DFT results

tetragonal Zr₄AlSn (I422, #97) by DFT (r2SCAN) => occupation n_4d per Zr atom 3.1, occupied Zr 4d band center relative to the Fermi level -1.11 eV, occupation n_3p per Al atom 2.4, occupied Al 3p band center relative to the Fermi level -2.03 eV, occupation n_5s per Sn atom 1.2, occupied Sn 5s band center relative to the Fermi level -7.97 eV
Mg2FeCoGe2 (Ibam) by DFT (r2SCAN) => occupation n_4p per Ge atom 3.8, occupied Ge 4p band center relative to the Fermi level -3.26 eV
Cs3RbZn2F9 (P-3m1) by DFT (r2SCAN) => occupation n_2p per F atom 5.8, occupied F 2p band center relative to the Fermi level -1.68 eV
KLi6SbO6 (R-3m) by DFT (r2SCAN) => occupation n_2p per O atom 5.3, mean energy of the filled oxygen 2p states measured from the valence band edge -1.64 eV
orthorhombic KTlSeO₄ (Cmcm, #63) by DFT (r2SCAN) => occupation n_3p per K atom 6.0, mean energy of the filled potassium 3p states measured from the valence band edge -11.48 eV, occupation n_6s per Tl atom 1.9, mean energy of the filled thallium 6s states measured from the valence band edge -2.65 eV, occupation n_6p per Tl atom 0.5, mean energy of the filled thallium 6p states measured from the valence band edge -2.70 eV
tetragonal HfAgGa₂ (P4/mmm, #123) by DFT (r2SCAN) => occupation n_5d per Hf atom 3.3, occupied Hf 5d band center relative to the Fermi level -2.43 eV, occupation n_4d per Ag atom 9.7, occupied Ag 4d band center relative to the Fermi level -5.43 eV, occupation n_4s per Ga atom 1.1, occupied Ga 4s band center relative to the Fermi level -6.68 eV
triclinic C₂₀H₁₃ClS (P-1, #2) by r2SCAN+rVV10 => occupation n_2p per C atom 3.1, occupation n_1s per H atom 0.7, mean energy of the filled hydrogen 1s states measured from the valence band edge -6.43 eV, occupation n_3p per S atom 4.0, mean energy of the filled sulfur 3p states measured from the valence band edge -3.43 eV, occupation n_3p per Cl atom 5.1
KYGeS3 (P21/m) by r2SCAN+rVV10 => occupation n_3p per K atom 6.0, mean energy of the filled potassium 3p states measured from the valence band edge -13.80 eV, occupation n_4d per Y atom 1.8, occupation n_4s per Ge atom 1.6, mean energy of the filled germanium 4s states measured from the valence band edge -7.25 eV, occupation n_4p per Ge atom 2.1
monoclinic C₇H₅Cl₂O₂Re (P2₁/m, #11) by r2SCAN+rVV10 => occupation n_5d per Re atom 5.4, mean energy of the filled rhenium 5d states measured from the valence band edge -3.17 eV, occupation n_1s per H atom 0.6, mean energy of the filled hydrogen 1s states measured from the valence band edge -6.81 eV, occupation n_2p per C atom 2.6, mean energy of the filled carbon 2p states measured from the valence band edge -5.67 eV
monoclinic C₁₃H₈F₂N₄S (C2/c, #15) by r2SCAN+rVV10 => occupation n_2p per C atom 2.6, mean energy of the filled carbon 2p states measured from the valence band edge -5.72 eV, occupation n_1s per H atom 0.7, mean energy of the filled hydrogen 1s states measured from the valence band edge -6.62 eV, occupation n_2p per N atom 2.7, mean energy of the filled nitrogen 2p states measured from the valence band edge -5.83 eV
monoclinic Bi₂NiHfO₆ (P2₁/c, #14) by r2SCAN+U => occupation n_5d per Hf atom 1.7, mean energy of the filled hafnium 5d states measured from the valence band edge -3.83 eV, occupation n_2p per O atom 5.0, mean energy of the filled oxygen 2p states measured from the valence band edge -2.80 eV
TiTaPt6 (P4/mmm) by DFT (r2SCAN) => occupation n_3d per Ti atom 2.7, occupied Ti 3d band center relative to the Fermi level -3.30 eV, occupation n_5d per Ta atom 3.8, occupied Ta 5d band center relative to the Fermi level -4.64 eV, occupation n_5d per Pt atom 8.9, occupied Pt 5d band center relative to the Fermi level -4.49 eV
rhombohedral BaNiRhCu (R3m, #160) by DFT (r2SCAN) => occupation n_5p per Ba atom 6.0, occupied Ba 5p band center relative to the Fermi level -13.59 eV, occupation n_3d per Ni atom 8.9, occupied Ni 3d band center relative to the Fermi level -1.56 eV, occupation n_4d per Rh atom 8.6, occupied Rh 4d band center relative to the Fermi level -2.15 eV
tetragonal Hf₂Ni₃IrSi₄ (P-4m2, #115) by DFT (r2SCAN) => occupation n_3p per Si atom 3.0, occupied Si 3p band center relative to the Fermi level -4.70 eV
monoclinic La₈FeGa₂ (C2/m, #12) by DFT (r2SCAN) => occupation n_5d per La atom 2.3, occupied La 5d band center relative to the Fermi level -1.26 eV, occupation n_4f per La atom 0.1, occupied La 4f band center relative to the Fermi level -0.86 eV, occupation n_3d per Fe atom 6.7, occupied Fe 3d band center relative to the Fermi level -2.10 eV
monoclinic CsIn₂I₃ (C2/c, #15) by r2SCAN+rVV10 => occupation n_5p per Cs atom 6.0, mean energy of the filled cesium 5p states measured from the valence band edge -8.26 eV, occupation n_5s per In atom 1.9, mean energy of the filled indium 5s states measured from the valence band edge -3.03 eV, occupation n_5p per In atom 1.0, occupation n_5p per I atom 5.4
cubic Fe₂AlSi (Pm-3m, #221) by DFT (r2SCAN) => occupation n_3d per Fe atom 7.2, occupied Fe 3d band center relative to the Fermi level -1.58 eV, occupation n_3p per Al atom 2.3, occupied Al 3p band center relative to the Fermi level -4.37 eV, occupation n_3p per Si atom 2.8, occupied Si 3p band center relative to the Fermi level -4.92 eV
rhombohedral Ba₂Ca₅ (R-3m, #166) by DFT (r2SCAN) => occupation n_5p per Ba atom 6.0, occupied Ba 5p band center relative to the Fermi level -14.37 eV
orthorhombic La₃Mg₂Au₂Si₄ (Immm, #71) by DFT (r2SCAN) => occupation n_3p per Si atom 3.4, occupied Si 3p band center relative to the Fermi level -2.69 eV
La2InGa2 (Cmmm) by DFT (r2SCAN) => occupation n_5d per La atom 2.1, occupied La 5d band center relative to the Fermi level -1.58 eV, occupation n_4f per La atom 0.1, occupied La 4f band center relative to the Fermi level -1.15 eV, occupation n_5s per In atom 1.1, occupied In 5s band center relative to the Fermi level -5.42 eV
tetragonal V₂CrB₂ (P4/mbm, #127) by DFT (r2SCAN) => occupation n_3d per V atom 3.9, occupied V 3d band center relative to the Fermi level -2.67 eV, occupation n_3d per Cr atom 5.1, occupied Cr 3d band center relative to the Fermi level -2.31 eV, occupation n_2p per B atom 2.7, occupied B 2p band center relative to the Fermi level -4.10 eV
monoclinic Ba₃NiAu (C2/m, #12) by r2SCAN+rVV10 => occupation n_5p per Ba atom 6.0, occupied Ba 5p band center relative to the Fermi level -14.28 eV, occupation n_3d per Ni atom 9.1, occupied Ni 3d band center relative to the Fermi level -1.71 eV, occupation n_5d per Au atom 9.8, occupied Au 5d band center relative to the Fermi level -4.62 eV
monoclinic C₁₁H₁₂O₄ (Cc, #9) by r2SCAN+rVV10 => occupation n_2p per C atom 2.7, mean energy of the filled carbon 2p states measured from the valence band edge -5.83 eV, occupation n_1s per H atom 0.7, mean energy of the filled hydrogen 1s states measured from the valence band edge -6.28 eV, occupation n_2p per O atom 4.4, mean energy of the filled oxygen 2p states measured from the valence band edge -5.23 eV
monoclinic Ba₅Bi₂O₂ (C2/m, #12) by r2SCAN+rVV10 => occupation n_5p per Ba atom 5.9, mean energy of the filled barium 5p states measured from the valence band edge -13.20 eV, occupation n_6s per Bi atom 1.8, mean energy of the filled bismuth 6s states measured from the valence band edge -9.28 eV, occupation n_6p per Bi atom 4.8, mean energy of the filled bismuth 6p states measured from the valence band edge -0.76 eV